Computed values

* IGZO [R3m], -4.5% uniaxial strain along [11-20], other dimensions held: DFT-PBEsol calculated smallest direct gap 1.230 eV [experiment: unstrained InGaZnO4 (R-3m): band gap = 3.5 eV (single crystal)]
* InAl5Sb6 [C222]: DFT-HSE06 calculated smallest direct gap 1.772 eV
* ScInSe2 [P63/mmc], +1% biaxial strain in the (0001) plane: DFT-HSE06 calculated smallest direct gap 1.665 eV, strain-induced change in total energy 1.386 meV/atom, half-trace of the in-plane stress tensor (compression negative) 0.859 GPa
* CaSr2Br6 [R-3m]: DFT-HSE06 calculated smallest direct gap 5.558 eV
* double perovskite Sr2AlTaO6 [Fm-3m], at 10 GPa: DFT-HSE06 calculated smallest direct gap 5.279 eV
* Cs2RbKF4 [P2/m]: DFT-HSE06 calculated smallest direct gap 7.428 eV
* Cu2ZnY2Se5 [Cm], on the lattice of Cu2ZnIn2Se5: optPBE-vdW calculated smallest direct gap 0.861 eV
* germanium ditelluride [P21/c], on the lattice of SiTe2: HSE06+D3(BJ) calculated smallest direct gap 1.149 eV
* CaSe [R3m]: MS-PBEl calculated smallest direct gap 3.381 eV [experiment: CaSe (phase not stated): smallest direct gap = 4.9 eV (2 K, at X)]
* HfPb2GeO8 [Pmmm], on the lattice of HfSn2GeO8: DFT-HSE06 calculated smallest direct gap 2.260 eV
* HgZn3S4 [Amm2]: HISS+SOC calculated smallest direct gap 2.666 eV
* Sr2SnI6 [C2/m], +3% biaxial strain in the (001) plane: HSE06+D3(BJ) calculated smallest direct gap 3.078 eV, strain-induced change in total energy 6.131 meV/atom, half-trace of the in-plane stress tensor (compression negative) 0.730 GPa
* Ga2TaNbO8 [P2]: AM05 calculated smallest direct gap 3.298 eV
* Li3WO3F3 [R3]: DFT-PBEsol calculated smallest direct gap 4.759 eV
* BiIn3Se6 [Pm]: r²SCAN+D3(BJ) calculated smallest direct gap 1.481 eV
* AlBr2 [C2/m], on the lattice of GaBr2: r²SCAN+D3(BJ) calculated smallest direct gap 3.988 eV
* titanium nitride bromide [R-3m]: GW (G0W0@r²SCAN) calculated smallest direct gap 2.293 eV
* Au3VSe4 [P-43m]: DFT-HSE06 calculated smallest direct gap 1.564 eV
* Ga4AlAs3N2 [C2], at 12 GPa: HISS calculated smallest direct gap 1.984 eV
* Al5Sb3Se3 [Pmm2]: PBE0 calculated smallest direct gap 2.101 eV
* SrCaAuBi [F-43m]: AM05 calculated smallest direct gap 0.232 eV
* Zn2STe [P3m1], -2.4% biaxial strain in the (11-20) plane: BEEF-vdW calculated smallest direct gap 0.287 eV
* Mg4ZnSe5 [I-4m2]: DFT-HSE06 calculated smallest direct gap 3.275 eV
* magnesium cyanamide [R-3m], +1% uniaxial strain along [0001]: GLLB-SC calculated smallest direct gap 7.130 eV